Calculated properties

formula, space group, case, functional, remark, result
Si(100)-(2×1):H with one H per dimer atom, -, "Ge2H6 adsorbed, in-plane cell area 1.18 nm²", r2SCAN+rVV10, -, "change in surface dipole moment per simulation cell upon adsorption (positive when its positive end faces outward) 0.01 e Å; shift in the adsorption energy due to zero-point vibrations 0.03 eV; harmonic entropy change of adsorption, ΔS_ads(250 °C, 1 bar) -149 J/(mol K)"
"hydroxylated (-111) surface of monoclinic ZrO2, with 4.5 bridging OH groups per nm²", -, "reaction O-H* + HfCl4 → O-HfCl3* + HCl, in-plane cell area 1.33 nm²", optB88-vdW//r2SCAN+rVV10, r2SCAN+rVV10 missed its lab check on barriers; a higher saddle may lie on the way; an unconfirmed saddle; includes a rearrangement of the surface; the saddle covers only part of the step; the saddle may be that of another motion, activation energy from the adsorbed state 1.03 eV
PtAl, P213, "free-standing 2.93 nm thick (100) film, 24 atomic layers, both faces Al/Pt-terminated and cut 0.92 Å above the next Al/Pt layer, 300 K, current along the less conductive in-plane <100> axis", r2SCAN, not checked against measurements, ballistic electrical conductance per unit width with a rigid -0.2 eV shift of the Fermi level 9.86 G₀/nm; ballistic electrical conductance per unit width with a rigid -0.1 eV shift of the Fermi level 7.06 G₀/nm; ballistic electrical conductance per unit width with a rigid +0.1 eV shift of the Fermi level 6.46 G₀/nm; ballistic electrical conductance per unit width with a rigid +0.2 eV shift of the Fermi level 6.94 G₀/nm
reaction Zn(GeH3)Cl(g) + e⁻ → ZnCl(g) + GeH3⁺(g) + 2e⁻, -, -, PBE0-D3(BJ)//ωB97X-D3(BJ), not checked against measurements, thermodynamic energy threshold E_thr at 0 K 10.93 eV
β-Si3N4, -, "C-P pair (C(N)–P(Si)), lowest formation energy configuration for each q", DD-r2SCAN, the supercell may bias an open shell's anisotropy; not checked against measurements, "lowest of the three principal elastic dipole components, charge +1, Fermi level pinned to the VBM (positive = lattice dilation) -6.1 eV; elastic dipole P_mid (intermediate eigenvalue, positive for outward expansion of the crystal), charge +1, EF = VBM 3.8 eV; largest elastic dipole eigenvalue at charge +1, Fermi energy at the valence-band maximum (positive if the lattice expands) 6.1 eV"
monoclinic HfO2, P21/c, "Os on Hf's site, net spin 3 μB at charge +1 and 2 μB at charge 0", r2SCAN, "from an extrapolated curve; such barriers missed their lab check, and real ones can be far lower", "Eb,n (classical, CC diagram, q = +1 before capture) 1.02 eV"
reaction Cu(CH3CH(CH2)CH3)* + H* → Cu* + CH3CH(CH3)CH3* on Al-terminated θ-CuAl2(001), -, -, rev-vdW-DF2, this method puts whole depositions too far uphill; the surface itself rearranges, ΔEr (each adsorbed species calculated separately) -0.40 eV
aqueous cleavage of the Si-N bond of Si(NH2)2(OH)-NHSiH3 (a cluster model of silicon nitride) by water (helped by acetic acid), -, "3 extra explicit H2O, [etchant] = 1 M, associative pathway", LC-ωPBE-D3(BJ)/SMD//B3LYP-D4, "this method missed its lab check; probably overstates the barrier, as another protonated group would leave first; ωB97M-V's Si-N barriers are far below those from measured etch rates", ΔG‡ at 25 °C (maximum rise in G from the reactants or any prior minimum) 38.8 kJ/mol; log10(k_Eyring/s⁻¹) per bond at 25 °C with 1 mol/L etchant 6.0
amorphous SiO2 with 4.1 OH per nm², -, "reaction O-H* + MoCp2H2 → O-MoH2(C5H5)* + CpH (MoCp2H2 = bis(cyclopentadienyl)dihydridomolybdenum), 1.45 nm² cell", ωB97M-V//r2SCAN+rVV10, r2SCAN+rVV10 missed its lab check on barriers; one patch of a glass that a learned potential made; the reference surface relaxed to a lower form; the slab has a lower form, ETS − E(separated reactants) 0.25 eV
Cu, Fm-3m, N interstitial at the (111) coherent twin boundary, r2SCAN, not checked against measurements, "segregation energy for the most stable site in the planar fault, with negative values meaning binding -0.125 eV"
"amorphous mixed oxide of indium, gallium and zinc in the atomic proportions 1:3:6", -, "Zn atom (bonded to 4 O; 3.63 Å from the defect) at an O vacancy (charge 0; the missing O was bonded to 1 In, 2 Ga and 1 Zn; nearest metals Ga at 1.7 Å, Ga at 1.7 Å, Zn at 1.8 Å, In at 2.7 Å and Ga at 3.2 Å)", r2SCAN, not checked against measurements; a learned potential made the glass; with the core hole its sign may differ, "initial-state contribution to the Zn 1s binding energy shift from the average over Zn atoms in the defect-free film 0.03 eV; Zn 1s binding energy shift in the initial-state approximation, relative to the same atom without the defect 0.11 eV"
ordered Ge0.25Si0.75, P-4m2, "Rh replacing Si (Rh(Si)), at the 1c lattice site of an ordered alloy, surrounded by 4 silicon atoms averaging 2.36 Å from the site", HSE06, this method missed its lab check on levels, no-phonon line energy for electron trapping by the defect in charge state +1 0.49 eV